First-principles data

When the aqueous deprotonation reaction [Ni(H3SiO4)(H2O)5]⁺ → [Ni(H3SiO4)(OH)(H2O)4] + H⁺ (ligand, in any protonation state: silicate) is calculated with ωB97M-V/SMD//B3LYP-D4 with no outer waters and a literature proton hydration energy (remark: this method missed its lab check; the method's mean absolute error on like measurements is 4.1 log units), the pKa at 25 °C is 9.2 and the standard Gibbs energy of reaction at 25 °C is 52.4 kJ/mol.
When the aqueous equilibrium [Ce(NH3)(H2O)8]³⁺ ⇌ [Ce(NH3)(OH)(H2O)6]²⁺ + H2O + H⁺ is calculated with PBE0-D3(BJ)/SMD//B3LYP-D4 with 12 explicit outer waters (remark: the same calculation in ωB97M-V/SMD missed its lab check; the method's mean absolute error on like measurements is 2.2 log units), the pKa at 25 °C is 6.8.
We ran PBE0-D3(BJ)/SMD//B3LYP-D4 with 12 explicit outer waters on the deprotonation of [Si(H3SiO4)(OH)3] to [Si(H2SiO4)(OH)3]⁻ and H⁺ in aqueous solution (ligand, in any protonation state: silicate) (remark: the same calculation in ωB97M-V/SMD missed its lab check; the method's mean absolute error on like measurements is 2.2 log units; a structure keeps a stray imaginary mode) and found that its pKa at 25 °C is 6.1.
When the deprotonation of [Fe(C6H5O7)(H2O)3] to [Fe(C6H5O7)(OH)(H2O)2]⁻ and H⁺ in aqueous solution (ligand, in any protonation state: citrate) is calculated with PBE0-D3(BJ)/SMD//B3LYP-D4 with 12 explicit outer waters (remark: the same calculation in ωB97M-V/SMD missed its lab check; the method's mean absolute error on like measurements is 2.2 log units), the pKa at 25 °C is 2.6.
We ran PBE0-D3(BJ)/SMD//B3LYP-D4 with no outer waters and a literature proton hydration energy on the aqueous equilibrium [Co(OH)(H2O)5]⁺ ⇌ [Co(OH)2(H2O)4] + H⁺ (remark: the same calculation in ωB97M-V/SMD missed its lab check; the method's mean absolute error on like measurements is 4.1 log units) and found that its pKa at 25 °C is 14.1.
When [FeF2(H2O)4](aq) ⇌ [FeF2(OH)(H2O)]⁻(aq) + 2 H2O + H⁺(aq) is calculated with LC-ωPBE-D3(BJ)/SMD//B3LYP-D4 with no outer waters and a literature proton hydration energy (remark: the same calculation in ωB97M-V/SMD missed its lab check; the method's mean absolute error on like measurements is 4.1 log units), the pKa at 25 °C is 13.4.
When Cu(H2O)4+ = Cu(OH)(H2O) + 2 H2O + H+ (aqueous) is calculated with ωB97M-V/C-PCM//B3LYP-D4 with no outer waters and a literature proton hydration energy (remark: the same calculation in ωB97M-V/SMD missed its lab check), the pKa at 25 °C is 7.5.
We ran LC-ωPBE-D3(BJ)/SMD//B3LYP-D4 with no outer waters and a literature proton hydration energy on the loss of H⁺ from [Ru(C2H4NO2)(H2O)4]²⁺ to form [Ru(C2H4NO2)(OH)(H2O)3]⁺ in aqueous solution (ligand, in any protonation state: glycinate) (remark: the same calculation in ωB97M-V/SMD missed its lab check; the method's mean absolute error on like measurements is 4.1 log units) and found that its pKa at 25 °C is -0.2.
When the aqueous deprotonation reaction [Cu(C2H8N2)(H2O)]⁺ → [Cu(C2H8N2)(OH)] + H⁺ (ligand, in any protonation state: ethylenediamine) is calculated with ωB97M-V/C-PCM//B3LYP-D4 with no outer waters and a literature proton hydration energy (remark: the same calculation in ωB97M-V/SMD missed its lab check), the pKa at 25 °C is 12.0.
We ran PBE0-D3(BJ)/SMD//B3LYP-D4 with no outer waters and a literature proton hydration energy on the deprotonation of aqueous [Mn(NH3)(H2O)5]³⁺ to give [Mn(NH3)(OH)(H2O)4]²⁺ and H⁺ (remark: the same calculation in ωB97M-V/SMD missed its lab check; the method's mean absolute error on like measurements is 4.1 log units) and found that its pKa at 25 °C is -7.3.
We ran PBE0-D3(BJ)/SMD//B3LYP-D4 with 12 explicit outer waters on the ionization equilibrium [NbO(O2)(OH)2(H2O)2]⁻ ⇌ H⁺ + [NbO(O2)(OH)3(H2O)]²⁻ in water (ligand, in any protonation state: peroxide) (remark: the same calculation in ωB97M-V/SMD missed its lab check; the method's mean absolute error on like measurements is 2.2 log units) and found that its pKa at 25 °C is 7.7.
When the loss of H⁺ from [Pd(C6H5N3)(H2O)3]²⁺ to form [Pd(C6H4N3)(H2O)3]⁺ in aqueous solution (ligand, in any protonation state: benzotriazole) is calculated with ωB97M-V/SMD//B3LYP-D4 with no outer waters and a literature proton hydration energy (remark: this method missed its lab check; the method's mean absolute error on like measurements is 4.1 log units), the pKa at 25 °C is -1.2 and the standard Gibbs energy of reaction at 25 °C is -6.9 kJ/mol.
When the aqueous equilibrium [MoO2F2(OH)]⁻ + H2O ⇌ [MoO3F2(H2O)]²⁻ + H⁺ is calculated with r²SCAN-D4/SMD//B3LYP-D4 with no outer waters and a literature proton hydration energy (remark: the same calculation in ωB97M-V/SMD missed its lab check; the method's mean absolute error on like measurements is 4.0 log units), the pKa at 25 °C is 11.5.
We ran ωB97M-V/C-PCM//B3LYP-D4 with no outer waters and a literature proton hydration energy on the aqueous equilibrium [NbO(C2H3O2)(OH)2(H2O)] + H2O ⇌ [NbO(C2H3O2)(OH)3(H2O)]⁻ + H⁺ (ligand, in any protonation state: acetate) (remark: the same calculation in ωB97M-V/SMD missed its lab check) and found that its pKa at 25 °C is 4.7.
We ran ωB97M-V/SMD//B3LYP-D4 with 12 explicit outer waters plus a DLPNO-CCSD(T) correction found without them on the ionization equilibrium [Si(OH)3(H2O)2]⁺ ⇌ H⁺ + [Si(OH)4] + H2O in aqueous media (remark: the same calculation in ωB97M-V/SMD missed its lab check; the method's mean absolute error on like measurements is 1.9 log units) and found that its pKa at 25 °C is -6.9.
We ran ωB97M-V/SMD//B3LYP-D4 with no outer waters and a literature proton hydration energy on the conversion of [Cu(SO4)(H2O)5] to [Cu(SO4)(OH)(H2O)3]⁻ in water by H⁺ dissociation coupled with H2O elimination (ligand, in any protonation state: sulfate) (remark: this method missed its lab check; the method's mean absolute error on like measurements is 4.1 log units) and found that its pKa at 25 °C is 5.9 and its standard Gibbs energy of reaction at 25 °C is 33.4 kJ/mol.
We ran ωB97M-V/SMD//B3LYP-D4 with no outer waters and a literature proton hydration energy on the loss of H⁺ from [MoCl(H2O)5]²⁺ to form [MoCl(OH)(H2O)4]⁺ in aqueous solution (remark: this method missed its lab check; the method's mean absolute error on like measurements is 4.1 log units) and found that its pKa at 25 °C is -1.0 and its standard Gibbs energy of reaction at 25 °C is -5.9 kJ/mol.
When the deprotonation of [NbO(H3SiO4)(OH)2(H2O)2] to [NbO(H3SiO4)(OH)3(H2O)]⁻ and H⁺ in aqueous solution (ligand, in any protonation state: silicate) is calculated with r²SCAN-D4/SMD//B3LYP-D4 with no outer waters and a literature proton hydration energy (remark: the same calculation in ωB97M-V/SMD missed its lab check; the method's mean absolute error on like measurements is 4.0 log units), the pKa at 25 °C is 5.9.
When H⁺ release on reaction of aqueous [SiF3(OH)2]⁻ with H2O to form [SiF3(OH)3]²⁻ is calculated with r²SCAN-D4/SMD//B3LYP-D4 with no outer waters and a literature proton hydration energy (remark: the same calculation in ωB97M-V/SMD missed its lab check; the method's mean absolute error on like measurements is 4.0 log units), the pKa at 25 °C is 21.6.
When the conversion of [Si(C6H5O2)2(OH)2] to [Si(C6H4O2)2(OH)]⁻ in water by H⁺ dissociation coupled with H2O elimination (ligand, in any protonation state: catecholate) is calculated with r²SCAN-D4/SMD//B3LYP-D4 with 12 explicit outer waters (remark: the same calculation in ωB97M-V/SMD missed its lab check; the method's mean absolute error on like measurements is 2.6 log units), the pKa at 25 °C is -3.1.
When the aqueous equilibrium [Ti(OH)4(H2O)2] ⇌ [TiO(OH)3]⁻ + 2 H2O + H⁺ is calculated with ωB97M-V/SMD//B3LYP-D4 with 12 explicit outer waters (remark: this method missed its lab check; the method's mean absolute error on like measurements is 1.6 log units), the pKa at 25 °C is 5.5 and the standard Gibbs energy of reaction at 25 °C is 31.1 kJ/mol.
We ran PBE0-D3(BJ)/SMD//B3LYP-D4 with no outer waters and a literature proton hydration energy on the aqueous equilibrium [Zn(C4H5O6)(H2O)4]⁺ + H2O ⇌ [Zn(C4H4O6)(H2O)5] + H⁺ (ligand, in any protonation state: L-tartrate) (remark: the same calculation in ωB97M-V/SMD missed its lab check; the method's mean absolute error on like measurements is 4.1 log units) and found that its pKa at 25 °C is 2.7.
We ran DLPNO-CCSD(T)/CBS//B3LYP-D4 plus ωB97M-V/SMD solvation with no outer waters and a literature proton hydration energy on the deprotonation of [VO(OH)3] to [VO2(OH)2]⁻ and H⁺ in aqueous solution (remark: the same calculation in ωB97M-V/SMD missed its lab check; the method's mean absolute error on like measurements is 4.4 log units; a large T1 diagnostic) and found that its pKa at 25 °C is 0.1.
We ran ωB97M-V/SMD//B3LYP-D4 with no outer waters and a literature proton hydration energy on the aqueous equilibrium [VOF3(HF)(H2O)] ⇌ [VOF4(H2O)]⁻ + H⁺ (remark: this method missed its lab check; the method's mean absolute error on like measurements is 4.1 log units) and found that its pKa at 25 °C is -11.0 and its standard Gibbs energy of reaction at 25 °C is -62.7 kJ/mol.